When conduction electrons in scheelite ZrGeO4 is calculated with HSE06+SOC, the Seebeck coefficient at 300 K (doping 1e+18 per cm³) is -651 μV/K, the Seebeck coefficient at 300 K (doping 1e+19 per cm³) is -453 μV/K, the Seebeck coefficient at 300 K (doping 1e+20 per cm³) is -259 μV/K and the Seebeck coefficient at 300 K (doping 1e+21 per cm³) is -94 μV/K.